AlN, Ni_Al center, charge 0, spin 3/2, about C3v symmetry, nucleus: N with 3 Al at 1.88 Å and 1 Ni at 1.95 Å, 1.95 Å from the atom with the most spin, mean of 4 alike | HSE06 | ¹⁴N principal hyperfine coupling constant (smallest in magnitude): 5.49 MHz | intermediate-magnitude principal value of the ¹⁴N hyperfine tensor: 5.85 MHz | largest-magnitude principal value of the ¹⁴N hyperfine tensor: 13.4 MHz | core contribution to A_iso(¹⁴N): -3.43 MHz